Relaxed structures from a DFT study of an O vacancy near the interface of orthorhombic HfO2(100) on amorphous Al2O3

They can include metastable forms and reference structures, such as a clean host or a free molecule. Learned potentials proposed many of the starting structures, and made any amorphous part.

A periodic cell (Al54Hf50O180, charge -2), relaxed in r2SCAN:
284
Lattice="11.2608 0 0 0.0512 11.2991 0 0 0 24.4026" pbc="T T T"
O 7.11 3.996 0.042
O 6.192 1.626 0.105
O 3.594 8.186 0.098
O 7.488 8.645 0.092
O 1.4 3.348 0.229
O 4.668 4.473 0.183
O 8.606 6.106 0.174
O 4.483 10.762 0.153
O 10.051 9.998 0.395
O 8.922 2.194 0.476
O 11.111 6.45 0.503
O 1.738 10.875 0.547
Hf 4.096 6.403 1.04
Hf 6.356 11.106 0.959
Hf 1.964 1.552 1.219
Hf 8.839 4.26 1.166
Hf 11.179 8.245 1.34
Hf 1.093 5.039 1.41
Hf 9.823 0.603 1.516
Hf 5.53 3.116 1.454
Hf 7.514 7.2 1.51
Hf 3.123 9.629 1.591
O 3.851 1.958 1.788
O 8.124 10.862 1.963
O 10.607 4.088 2.102
O 5.932 6.051 2.163
O 0.324 1.223 2.394
O 9.414 7.921 2.414
O 2.802 5.581 2.515
O 5.01 10.209 2.537
O 7.327 3.423 2.563
O 3.97 7.853 2.617
O 6.083 1.217 2.673
O 1.628 3.362 2.819
O 8.35 5.669 2.793
O 10.567 10.223 2.832
O 2.555 0.094 2.887
O 0.367 6.536 3.026
O 7.05 8.508 3.107
O 9.341 1.742 3.206
O 4.904 3.925 3.281
Hf 4.356 0.723 3.669
Hf 2.133 7.517 3.653
Hf 8.777 9.628 3.665
Hf 11.102 2.831 3.76
Hf 6.576 5.131 3.854
Hf 0.968 10.614 3.976
Hf 7.537 1.857 4.068
Hf 3.058 4.112 4.111
Hf 9.858 6.366 4.056
Hf 5.244 8.684 4.067
O 7.686 11.064 4.623
O 3.225 2.065 4.682
O 9.957 4.306 4.65
O 5.425 6.589 4.679
O 0.81 8.676 4.669
O 0.175 1.275 5.106
O 2.387 5.853 5.122
O 9.137 8.082 5.083
O 4.647 10.44 5.128
O 6.917 3.551 5.189
O 5.802 1.327 5.351
O 1.3 3.548 5.394
O 8.053 5.819 5.368
O 3.557 8.114 5.354
O 10.309 10.309 5.397
O 8.808 2.027 5.828
O 10.999 6.508 5.849
O 6.541 8.839 5.814
O 2.079 11.004 5.77
O 4.314 4.312 5.872
Hf 1.929 1.769 6.322
Hf 8.72 4.084 6.372
Hf 4.193 6.362 6.356
Hf 10.93 8.59 6.384
Hf 6.485 10.879 6.35
Hf 9.981 0.6 6.644
Hf 5.462 2.873 6.717
Hf 0.969 5.137 6.686
Hf 7.705 7.406 6.676
Hf 3.266 9.666 6.712
O 3.757 1.679 7.291
O 10.532 3.958 7.298
O 6.036 6.233 7.251
O 1.52 8.543 7.279
O 8.281 10.766 7.291
O 0.48 1.095 7.717
O 2.736 5.648 7.71
O 7.243 3.403 7.754
O 9.469 7.923 7.756
O 5.054 10.168 7.795
O 6.13 1.146 8.004
O 1.61 3.369 8.019
O 8.413 5.642 7.966
O 3.889 7.924 7.971
O 10.616 10.153 7.996
O 9.382 1.737 8.477
O 4.892 3.945 8.501
O 0.384 6.266 8.456
O 7.147 8.474 8.465
O 2.693 10.749 8.492
Hf 4.374 0.586 8.999
Hf 11.065 2.848 8.996
Hf 6.593 5.136 8.976
Hf 2.114 7.364 8.964
Hf 8.82 9.683 9.023
Hf 3.073 4.009 9.324
Hf 9.835 6.368 9.316
Hf 0.825 10.776 9.264
Hf 7.58 1.847 9.376
Hf 5.359 8.553 9.372
O 5.336 6.501 9.817
O 3.181 1.958 9.912
O 0.928 8.762 9.904
O 10.019 4.331 9.981
O 7.681 11.114 9.95
O 2.419 5.727 10.226
O 0.184 1.192 10.286
O 6.961 3.573 10.351
O 9.252 8.094 10.393
O 8.014 5.857 10.518
O 4.715 10.311 10.495
O 3.498 8.042 10.636
O 10.262 10.388 10.591
O 5.708 1.336 10.669
O 1.297 3.466 10.689
O 6.711 8.85 11.02
O 8.835 2.022 11.16
O 4.321 4.235 11.22
O 11.051 6.585 11.184
O 2.088 10.879 11.181
Hf 1.879 1.562 11.477
Hf 8.595 4.147 11.617
Hf 4.08 6.265 11.593
Hf 11.009 8.712 11.609
Hf 6.493 10.826 11.659
Hf 0.796 5.033 11.867
Hf 7.84 7.387 11.929
Hf 9.98 0.611 12.117
Hf 3.384 9.524 12.081
Hf 5.337 2.743 12.15
O 5.882 6.768 12.336
O 10.404 4.082 12.639
O 3.413 1.949 12.715
O 2.356 5.899 12.71
O 8.394 10.631 12.654
O 1.484 8.498 12.765
O 0.412 1.616 12.901
O 7.089 3.399 12.947
O 8.316 5.685 13.077
O 9.642 8.054 13.093
O 11.047 10.305 13.082
O 6.112 0.937 13.162
O 5.193 9.798 13.182
O 3.806 7.691 13.4
O 7.359 8.218 13.811
O 9.405 1.925 13.895
Al 10.938 2.94 13.921
O 1.374 3.849 13.874
Al 5.611 7.745 13.876
O 2.846 10.412 13.874
Al 2.103 7.137 14.014
Al 8.651 9.474 14.029
Al 2.888 2.859 14.146
O 4.411 3.755 14.121
Al 1.179 9.879 14.157
Al 7.9 2.699 14.324
O 0.313 6.329 14.437
Al 7.67 5.69 14.719
Al 10.134 7.314 14.699
Al 6.37 0.324 14.783
O 5.919 6.039 14.789
Al 4.198 9.918 14.969
Al 4.462 5.127 15.179
O 7.753 10.507 15.219
O 2.757 5.793 15.328
O 1.578 8.39 15.267
O 8.092 4.098 15.403
Al 0.981 4.927 15.374
O 10.001 9.006 15.367
O 6.97 1.798 15.46
O 2.318 2.095 15.528
O 5.239 8.481 15.47
O 10.788 3.818 15.575
O 0.757 10.94 15.602
O 8.886 6.569 15.711
O 5.047 11.292 15.772
Al 1.622 0.902 16.494
O 3.224 9.914 16.496
Al 10.971 9.915 16.559
Al 9.361 3.927 16.657
O 4.421 4.844 16.936
Al 2.213 8.607 16.921
Al 8.17 10.247 16.914
Al 6.076 8.1 16.983
Al 7.299 1.967 17.151
O 1.169 5.208 17.2
O 9.043 2.283 17.303
O 7.814 8.58 17.295
O 6.617 6.415 17.416
O 9.764 10.827 17.415
Al 2.918 5.639 17.465
Al 4.325 10.973 17.463
Al 8.53 6.848 17.64
O 7.242 0.274 17.706
O 0.433 1.355 17.748
O 3.108 7.36 17.742
O 2.776 0.656 17.83
O 0.734 9.152 17.791
O 6.411 3.188 17.875
Al 5.909 4.822 17.899
O 5.322 9.392 17.901
O 8.987 5.05 17.967
O 10.298 7.147 18.211
Al 10.036 1.133 18.282
Al 0.215 5.843 18.563
O 5.028 0.291 19
Al 1.627 1.098 19.151
O 3.107 5.335 19.29
Al 0.047 8.324 19.284
Al 6.868 0.119 19.424
O 1.222 6.992 19.451
Al 4.993 9.219 19.598
O 1.677 2.857 19.704
O 5.829 4.921 19.662
O 7.968 6.785 19.693
O 10.183 2.148 19.789
O 10.827 4.752 19.777
Al 3.059 7.231 19.753
O 4.989 7.472 19.834
O 3.211 9.188 19.824
O 8.8 0.211 19.9
Al 9.015 5.131 19.95
O 0.519 11.141 19.954
O 9.781 8.876 20.103
Al 3.052 3.871 20.237
O 6.802 1.617 20.349
O 4.442 2.82 20.313
O 8.082 3.7 20.282
Al 6.294 6.444 20.319
O 6.431 9.993 20.329
Al 4.414 1.071 20.446
Al 0.113 3.226 20.429
O 2.732 0.564 20.494
Al 6.252 3.366 20.478
Al 8.584 1.997 20.62
Al 2.044 10.216 20.747
Al 10.214 10.543 20.655
O 0.819 8.908 20.976
Al 8.883 7.674 21.152
O 9.266 5.954 21.564
O 3.034 7.153 21.77
O 2.532 4.258 21.931
O 4.985 0.292 21.953
O 7.708 8.702 22.02
O 0.254 2.77 22.127
O 6.4 6.245 22.052
Al 6.331 10.265 22.094
O 6.222 3.507 22.275
O 8.726 2.065 22.379
O 0.474 6.306 22.401
Al 0.288 8.061 22.42
O 2.759 10.077 22.415
O 10.244 10.509 22.397
O 5.268 8.88 22.505
Al 2.137 5.872 22.615
O 9.827 7.949 22.84
Al 3.573 8.535 22.797
Al 1.815 2.961 22.971
Al 3.656 0.124 23.138
Al 6.552 7.767 23.095
Al 10.025 5.984 23.299
O 2.73 1.562 23.43
Al 7.306 2.503 23.416
Al 10.168 2.464 23.413
Al 6.018 4.978 23.39
Al 8.821 9.535 23.434
O 7.407 10.849 23.4
O 10.018 4.214 23.78
Al 0.243 10.601 23.83
O 0.816 8.838 23.874
O 11.067 1.062 24.171
O 2.422 5.793 24.327
O 5.857 6.685 24.297

A periodic cell (Al54Hf50O180, charge -1, net moment 1 μB), relaxed in r2SCAN:
284
Lattice="11.2608 0 0 0.0512 11.2991 0 0 0 24.4026" pbc="T T T"
O 6.172 1.593 0.092
O 7.087 3.962 0.051
O 3.6 8.179 0.096
O 7.472 8.68 0.124
O 4.488 10.739 0.103
O 1.389 3.427 0.161
O 4.667 4.468 0.238
O 8.572 6.104 0.153
O 10.072 10.047 0.399
O 8.928 2.178 0.479
O 11.067 6.457 0.507
O 1.814 10.97 0.535
Hf 6.39 11.063 0.943
Hf 1.894 1.695 1.138
Hf 8.837 4.247 1.14
Hf 4.09 6.398 1.053
Hf 1.085 5.132 1.407
Hf 11.21 8.282 1.354
Hf 9.832 0.608 1.536
Hf 5.514 3.042 1.455
Hf 7.52 7.196 1.504
Hf 3.204 9.696 1.475
O 3.771 1.817 1.814
O 8.134 10.885 1.967
O 10.607 4.05 2.076
O 5.89 6.148 2.216
O 9.437 7.899 2.43
O 0.418 1.133 2.464
O 7.304 3.403 2.549
O 2.856 5.555 2.546
O 5.088 10.171 2.467
O 6.062 1.199 2.675
O 3.825 7.989 2.686
O 1.629 3.358 2.764
O 8.329 5.643 2.775
O 10.519 10.231 2.849
O 0.355 6.418 3.094
O 7.079 8.494 3.124
O 2.687 10.924 3.131
O 9.366 1.752 3.211
O 4.896 3.889 3.256
Hf 4.353 0.65 3.698
Hf 11.108 2.869 3.75
Hf 2.083 7.405 3.664
Hf 8.768 9.616 3.683
Hf 6.562 5.106 3.837
Hf 0.833 10.774 4.045
Hf 7.532 1.839 4.061
Hf 3.057 4.069 4.105
Hf 9.815 6.356 4.065
Hf 5.293 8.629 4.075
O 3.172 1.998 4.631
O 0.919 8.773 4.647
O 7.687 11.061 4.625
O 9.953 4.301 4.653
O 5.415 6.574 4.683
O 0.154 1.262 5.093
O 2.381 5.817 5.116
O 9.154 8.082 5.093
O 4.674 10.376 5.109
O 6.911 3.533 5.18
O 5.779 1.303 5.344
O 3.547 8.104 5.343
O 1.289 3.527 5.377
O 8.045 5.81 5.355
O 10.318 10.314 5.409
O 8.795 2.016 5.829
O 11.031 6.53 5.826
O 6.565 8.82 5.814
O 2.066 11.019 5.832
O 4.307 4.283 5.853
Hf 1.934 1.762 6.354
Hf 8.709 4.07 6.379
Hf 4.187 6.35 6.363
Hf 10.955 8.587 6.376
Hf 6.482 10.864 6.362
Hf 9.95 0.601 6.683
Hf 5.467 2.862 6.724
Hf 0.959 5.123 6.692
Hf 7.719 7.391 6.696
Hf 3.252 9.648 6.715
O 6.034 6.221 7.244
O 3.759 1.681 7.281
O 10.526 3.949 7.29
O 1.522 8.526 7.282
O 8.28 10.756 7.293
O 0.465 1.101 7.714
O 2.731 5.634 7.7
O 7.244 3.394 7.755
O 9.491 7.916 7.753
O 5.046 10.156 7.782
O 6.128 1.133 8
O 1.606 3.362 8.016
O 8.413 5.638 7.96
O 3.887 7.908 7.97
O 10.618 10.146 7.998
O 9.374 1.731 8.48
O 4.891 3.94 8.491
O 0.385 6.247 8.45
O 7.153 8.463 8.461
O 2.693 10.739 8.5
Hf 4.372 0.571 9.008
Hf 11.064 2.842 9.007
Hf 6.593 5.129 8.981
Hf 2.115 7.35 8.974
Hf 8.826 9.671 9.037
Hf 3.077 3.996 9.33
Hf 9.84 6.359 9.324
Hf 0.827 10.766 9.273
Hf 7.572 1.838 9.392
Hf 5.361 8.541 9.376
O 5.338 6.492 9.813
O 3.176 1.946 9.904
O 0.927 8.751 9.901
O 7.681 11.104 9.948
O 10.013 4.323 9.975
O 2.421 5.716 10.223
O 0.181 1.187 10.284
O 6.954 3.569 10.353
O 9.254 8.086 10.393
O 8.014 5.852 10.514
O 4.716 10.301 10.486
O 3.5 8.031 10.632
O 10.262 10.381 10.593
O 5.707 1.328 10.668
O 1.294 3.459 10.687
O 6.715 8.843 11.011
O 8.831 2.015 11.157
O 4.319 4.225 11.21
O 11.054 6.576 11.18
O 2.084 10.872 11.178
Hf 1.875 1.554 11.482
Hf 8.591 4.144 11.622
Hf 4.08 6.257 11.595
Hf 11.01 8.707 11.616
Hf 6.49 10.817 11.665
Hf 0.796 5.025 11.874
Hf 7.841 7.382 11.933
Hf 9.975 0.607 12.127
Hf 3.381 9.514 12.082
Hf 5.337 2.739 12.157
O 5.881 6.767 12.331
O 10.401 4.076 12.636
O 3.411 1.949 12.711
O 2.358 5.894 12.709
O 8.392 10.627 12.655
O 1.486 8.495 12.761
O 0.409 1.613 12.901
O 7.091 3.393 12.947
O 8.313 5.682 13.075
O 9.643 8.051 13.095
O 11.05 10.303 13.08
O 6.108 0.932 13.162
O 5.191 9.79 13.167
O 3.805 7.687 13.395
O 7.359 8.216 13.81
O 9.401 1.923 13.895
Al 10.935 2.938 13.924
O 1.371 3.849 13.87
Al 5.608 7.745 13.873
O 2.848 10.411 13.869
Al 2.103 7.134 14.014
Al 8.648 9.473 14.036
Al 2.889 2.864 14.141
O 4.413 3.76 14.106
Al 1.18 9.882 14.16
Al 7.902 2.707 14.332
O 0.317 6.33 14.429
Al 7.671 5.702 14.72
Al 10.144 7.321 14.703
Al 6.373 0.334 14.787
O 5.92 6.045 14.784
Al 4.197 9.924 14.97
Al 4.468 5.127 15.174
O 7.754 10.514 15.221
O 2.759 5.791 15.327
O 1.578 8.392 15.264
O 8.089 4.109 15.403
Al 0.978 4.928 15.374
O 10.003 9.014 15.366
O 6.963 1.81 15.465
O 2.326 2.099 15.524
O 5.236 8.486 15.464
O 10.785 3.824 15.572
O 0.759 10.945 15.6
O 8.894 6.575 15.711
O 5.047 11.296 15.769
Al 1.637 0.902 16.489
O 3.218 9.928 16.492
Al 10.969 9.926 16.56
Al 9.358 3.947 16.655
O 4.427 4.85 16.93
Al 2.21 8.619 16.919
Al 8.169 10.259 16.918
Al 6.079 8.107 16.975
Al 7.296 1.979 17.157
O 1.164 5.223 17.196
O 9.042 2.298 17.287
O 7.817 8.59 17.292
Al 2.919 5.652 17.445
O 6.622 6.425 17.411
O 9.764 10.842 17.417
Al 4.33 10.977 17.461
Al 8.53 6.859 17.641
O 7.246 0.287 17.714
O 0.446 1.366 17.738
O 3.109 7.372 17.733
O 2.788 0.668 17.831
O 0.732 9.162 17.792
O 6.416 3.2 17.893
Al 5.91 4.835 17.9
O 5.324 9.398 17.89
O 8.983 5.062 17.971
O 10.294 7.162 18.223
Al 10.047 1.156 18.25
Al 0.216 5.859 18.564
O 5.031 0.275 19.007
Al 1.635 1.107 19.146
O 3.11 5.351 19.268
Al 0.048 8.338 19.291
Al 6.88 0.12 19.434
O 1.224 7.006 19.453
Al 4.994 9.238 19.587
O 1.674 2.866 19.696
O 5.827 4.939 19.663
O 7.964 6.8 19.704
Al 3.063 7.245 19.735
O 10.17 2.152 19.767
O 10.824 4.766 19.777
O 4.988 7.49 19.835
O 3.212 9.203 19.818
O 8.785 0.211 19.935
O 0.528 11.154 19.949
Al 9.013 5.148 19.955
O 9.787 8.897 20.118
Al 3.053 3.886 20.206
O 6.794 1.63 20.345
O 4.439 2.831 20.297
O 8.084 3.715 20.3
Al 6.288 6.459 20.328
O 6.44 9.988 20.332
Al 4.423 1.083 20.438
Al 0.102 3.231 20.402
O 2.738 0.579 20.501
Al 6.249 3.38 20.466
Al 8.577 2.002 20.616
Al 2.046 10.229 20.741
Al 10.224 10.567 20.661
O 0.824 8.923 20.987
Al 8.886 7.694 21.15
O 9.275 5.982 21.57
O 3.038 7.171 21.762
O 4.993 0.302 21.948
O 2.525 4.292 21.894
O 7.712 8.701 22.042
O 0.235 2.773 22.104
O 6.388 6.244 22.063
Al 6.336 10.266 22.091
O 6.2 3.507 22.275
O 8.715 2.062 22.38
O 0.477 6.338 22.423
Al 0.297 8.095 22.441
O 2.761 10.091 22.414
O 10.285 10.554 22.409
O 5.277 8.883 22.52
Al 2.139 5.894 22.602
Al 3.581 8.544 22.781
Al 1.806 3 22.907
O 9.837 7.986 22.861
Al 3.645 0.16 23.113
Al 6.553 7.764 23.105
Al 10.022 6.003 23.301
O 2.742 1.623 23.397
Al 7.276 2.485 23.393
Al 10.158 2.474 23.402
Al 6.011 4.971 23.4
Al 8.838 9.552 23.436
O 7.426 10.857 23.387
O 9.993 4.22 23.763
Al 0.275 10.645 23.838
O 0.842 8.88 23.9
O 11.118 1.12 24.217
O 2.451 5.806 24.312
O 5.859 6.676 24.313

A periodic cell (Al54Hf50O180, charge +1, net moment 1 μB), relaxed in r2SCAN:
284
Lattice="11.2608 0 0 0.0512 11.2991 0 0 0 24.4026" pbc="T T T"
O 6.199 1.575 0.075
O 1.364 3.412 0.149
O 3.583 8.162 0.13
O 4.502 10.764 0.087
O 4.675 4.476 0.244
O 8.562 6.127 0.155
O 7.411 8.744 0.156
O 10.053 10.034 0.4
O 11.083 6.492 0.517
O 9.042 2.213 0.567
O 1.806 10.941 0.576
Hf 6.454 11.026 0.906
Hf 4.113 6.357 1.043
Hf 1.896 1.676 1.122
Hf 8.818 4.261 1.127
Hf 11.083 8.307 1.318
Hf 5.529 3.005 1.444
Hf 1.06 5.077 1.378
Hf 3.3 9.754 1.426
Hf 7.49 7.226 1.5
Hf 9.868 0.625 1.55
O 3.761 1.8 1.811
O 8.171 10.916 1.983
O 10.584 4.167 2.139
O 5.842 6.25 2.258
O 9.373 7.925 2.37
O 5.12 10.159 2.434
O 0.44 1.157 2.5
O 7.292 3.416 2.529
O 2.768 5.644 2.519
O 6.052 1.205 2.678
O 1.614 3.397 2.747
O 3.689 8.056 2.728
O 8.298 5.669 2.773
O 10.62 10.168 2.828
O 0.381 6.661 2.987
O 7.092 8.527 3.143
O 2.666 10.854 3.121
O 9.39 1.761 3.237
O 4.877 3.94 3.198
Hf 4.351 0.63 3.706
Hf 8.794 9.639 3.684
Hf 11.108 2.902 3.776
Hf 6.559 5.12 3.84
Hf 2.131 7.367 3.87
Hf 9.834 6.354 4.035
Hf 7.536 1.837 4.064
Hf 3.074 4.049 4.095
Hf 5.304 8.606 4.077
Hf 0.835 10.89 4.102
O 3.159 1.995 4.6
O 0.999 8.855 4.592
O 7.705 11.071 4.623
O 9.982 4.346 4.671
O 5.4 6.571 4.696
O 9.2 8.082 5.047
O 0.146 1.312 5.129
O 2.408 5.795 5.112
O 4.673 10.353 5.087
O 6.907 3.544 5.162
O 5.773 1.297 5.337
O 8.059 5.828 5.343
O 1.307 3.543 5.377
O 3.554 8.076 5.395
O 10.336 10.342 5.388
O 11.126 6.571 5.741
O 8.79 2.038 5.829
O 4.311 4.269 5.835
O 6.575 8.821 5.799
O 2.082 11.061 5.84
Hf 1.941 1.797 6.398
Hf 8.7 4.086 6.395
Hf 4.223 6.33 6.421
Hf 10.966 8.613 6.364
Hf 6.485 10.864 6.367
Hf 9.938 0.624 6.711
Hf 5.476 2.861 6.737
Hf 0.946 5.122 6.721
Hf 7.736 7.404 6.7
Hf 3.252 9.664 6.736
O 6.062 6.228 7.242
O 3.767 1.699 7.281
O 10.525 3.964 7.289
O 1.525 8.539 7.262
O 8.283 10.765 7.284
O 0.469 1.115 7.722
O 2.724 5.64 7.69
O 9.515 7.927 7.715
O 7.248 3.407 7.754
O 5.05 10.166 7.772
O 6.13 1.141 8
O 1.604 3.375 8.026
O 8.424 5.653 7.958
O 3.891 7.915 7.983
O 10.621 10.162 7.989
O 0.381 6.263 8.43
O 7.165 8.471 8.45
O 9.375 1.743 8.479
O 4.891 3.968 8.474
O 2.697 10.746 8.497
Hf 4.38 0.575 9.027
Hf 11.066 2.85 9.033
Hf 6.609 5.136 9
Hf 2.118 7.361 8.985
Hf 8.831 9.682 9.049
Hf 9.848 6.366 9.339
Hf 0.828 10.777 9.285
Hf 7.575 1.842 9.411
Hf 3.09 3.996 9.353
Hf 5.375 8.546 9.389
O 5.348 6.5 9.807
O 3.175 1.949 9.905
O 0.928 8.76 9.892
O 7.685 11.112 9.947
O 10.017 4.336 9.975
O 2.424 5.726 10.216
O 0.181 1.2 10.286
O 6.958 3.579 10.351
O 9.261 8.095 10.383
O 8.023 5.862 10.517
O 4.721 10.308 10.479
O 3.505 8.037 10.63
O 10.266 10.392 10.593
O 5.711 1.336 10.676
O 1.297 3.468 10.698
O 6.731 8.857 11.002
O 8.835 2.024 11.155
O 4.323 4.231 11.198
O 11.062 6.585 11.173
O 2.082 10.882 11.171
Hf 1.87 1.56 11.498
Hf 8.589 4.153 11.636
Hf 4.083 6.267 11.599
Hf 11.014 8.718 11.623
Hf 6.489 10.826 11.681
Hf 0.796 5.033 11.889
Hf 7.847 7.395 11.94
Hf 9.966 0.615 12.147
Hf 3.377 9.52 12.085
Hf 5.33 2.75 12.178
O 5.885 6.787 12.322
O 10.399 4.085 12.638
O 3.411 1.957 12.713
O 2.367 5.896 12.71
O 8.389 10.635 12.663
O 1.49 8.504 12.754
O 0.401 1.622 12.91
O 7.09 3.403 12.948
O 8.311 5.695 13.075
O 9.648 8.065 13.097
O 5.191 9.799 13.15
O 11.053 10.314 13.083
O 6.113 0.945 13.177
O 3.804 7.696 13.389
O 7.362 8.225 13.818
O 9.386 1.939 13.902
Al 10.926 2.95 13.932
O 1.369 3.851 13.88
Al 5.605 7.76 13.869
O 2.848 10.423 13.867
Al 2.104 7.142 14.014
Al 2.894 2.876 14.145
O 4.417 3.778 14.088
Al 8.646 9.487 14.052
Al 1.181 9.895 14.168
Al 7.885 2.723 14.348
O 0.322 6.339 14.415
Al 7.665 5.736 14.719
Al 10.156 7.338 14.709
Al 6.374 0.357 14.808
O 5.912 6.068 14.774
Al 4.193 9.938 14.972
Al 4.468 5.141 15.166
O 7.761 10.542 15.236
O 2.759 5.8 15.33
O 1.571 8.401 15.261
O 8.055 4.139 15.404
Al 0.975 4.941 15.375
O 10.001 9.033 15.376
O 6.938 1.841 15.493
O 2.37 2.098 15.531
O 5.234 8.506 15.454
O 10.769 3.854 15.566
O 0.763 10.959 15.609
O 8.908 6.582 15.715
O 4.997 0.003 15.779
Al 1.678 0.9 16.488
O 3.207 9.94 16.49
Al 9.339 4.002 16.634
Al 10.971 9.943 16.57
O 4.436 4.853 16.92
Al 2.203 8.624 16.918
Al 8.177 10.285 16.934
Al 6.088 8.123 16.958
Al 7.287 2 17.184
O 9.037 2.341 17.244
O 1.16 5.226 17.197
O 7.825 8.612 17.295
Al 2.92 5.651 17.436
O 6.625 6.444 17.395
O 9.777 10.881 17.438
Al 4.333 10.972 17.463
Al 8.528 6.878 17.642
O 0.49 1.408 17.723
O 3.092 7.373 17.737
O 7.272 0.31 17.753
O 0.724 9.161 17.797
O 2.803 0.663 17.854
Al 5.918 4.854 17.887
O 5.315 9.392 17.88
O 6.413 3.201 17.977
O 8.939 5.074 17.977
Al 10.087 1.233 18.151
O 10.291 7.15 18.237
Al 0.22 5.849 18.576
O 5.035 0.242 19.018
Al 1.647 1.104 19.159
O 3.094 5.348 19.265
Al 0.045 8.332 19.294
Al 6.887 0.095 19.469
O 1.214 6.998 19.478
O 5.817 4.97 19.647
Al 4.968 9.245 19.572
O 10.128 2.095 19.741
O 1.648 2.853 19.725
O 7.945 6.817 19.706
Al 3.052 7.243 19.722
O 10.798 4.737 19.762
O 4.958 7.5 19.845
O 3.191 9.204 19.82
Al 8.99 5.139 19.94
O 0.533 11.159 19.963
O 8.7 0.158 20.094
O 9.79 8.893 20.128
O 4.417 2.834 20.248
Al 3.029 3.885 20.202
O 8.078 3.695 20.307
Al 6.269 6.481 20.319
O 6.417 9.951 20.339
Al 4.437 1.091 20.424
O 6.751 1.625 20.362
Al 0.054 3.195 20.386
Al 6.229 3.382 20.37
O 2.749 0.58 20.53
Al 8.546 1.966 20.637
Al 2.038 10.23 20.745
Al 10.214 10.571 20.665
O 0.822 8.924 20.999
Al 8.867 7.691 21.128
O 9.263 5.983 21.56
O 3.031 7.161 21.791
O 5.007 0.316 21.949
O 2.512 4.278 21.91
O 0.188 2.754 22.1
O 6.378 6.266 22.058
O 7.714 8.7 22.062
Al 6.334 10.261 22.08
O 6.121 3.537 22.212
O 8.676 2.083 22.418
O 0.462 6.331 22.433
Al 0.29 8.091 22.438
O 2.751 10.086 22.436
O 10.289 10.54 22.421
Al 2.123 5.883 22.605
O 5.265 8.895 22.558
Al 3.569 8.535 22.79
Al 1.771 2.972 22.88
O 9.832 7.979 22.887
Al 3.648 0.167 23.074
Al 6.541 7.772 23.104
Al 7.155 2.499 23.273
Al 10.005 6.011 23.275
O 2.717 1.607 23.41
Al 10.137 2.48 23.425
Al 6.009 4.981 23.361
Al 8.84 9.567 23.4
O 7.437 10.868 23.365
O 10.014 4.243 23.788
Al 0.276 10.633 23.826
O 0.829 8.873 23.911
O 11.138 1.1 24.218
O 2.416 5.824 24.338
O 5.871 6.668 24.315
O 7.093 3.939 24.395
